First-principles data

Task: estimate the optB86b-vdW result for Co1 Cu1 Sn8 in #21.
Answer: formation energy -0.06 eV per atom

Q: What does rev-vdW-DF2 give for N2 Nb1 Ti1 in #166?
A: The formation energy is -1.60 eV per atom.

Task: estimate the LDA result for Co4GeSi3 in R3 (remark: doubtful: it includes the strain energy of another functional's geometry).
Answer: formation energy -0.59 eV per atom

Task: estimate the MACE-MPA-0 (machine-learned potential) result for NbAl3 in I4/mmm.
Answer: formation energy -0.35 eV per atom